[DFT-PBEsol] tetragonal HfZrN2 (P4/mmm): lattice constant a = 3.200 Å, lattice constant c = 4.530 Å, density = 10.66 g/cm³, mean distance to the nearest neighbour = 2.263 Å, shortest distance from N to its first shell of neighbours = 2.263 Å, longest distance from N to its first shell of neighbours = 2.265 Å
[DFT-PBE] rhombohedral MgCdTe2 (R3m): lattice constant a = 4.646 Å, lattice constant c = 22.68 Å, density = 4.604 g/cm³, mean distance to the nearest neighbour = 2.831 Å, shortest distance from Cd to another atom = 2.860 Å
[DFT-r2SCAN] Sc2AlIn3N6 (P2/m): lattice constant a = 5.546 Å, lattice constant b = 3.199 Å, lattice constant c = 7.830 Å, density = 6.521 g/cm³, mean distance to the nearest neighbour = 2.207 Å, β of the conventional cell = 90.18 °
[DFT-PBE] rhombohedral Mg3ZnO4 (R-3m), -0.5% strain applied along the [0001] axis: lattice constant a = 3.027 Å, lattice constant c = 29.43 Å, density = 4.313 g/cm³, mean distance to the nearest neighbour = 2.127 Å, shortest distance from O to its first shell of neighbours = 2.115 Å, longest distance from O to its first shell of neighbours = 2.163 Å